Calculated properties

compound  case  theory  remark  isotropic N-14 hyperfine coupling of the atom with the most spin (charge state +4) [MHz]
O vacancy with extra NH, near the a-Al$_{2}$O$_{3}$/a-InGaZnO$_{4}$ interface  0.2 Å into the amorphous InGaZnO4 from interface 1  DFT-HSE06  one site in one model; the passivant doesn't stay bonded at the defect; this method missed its lab check  20.3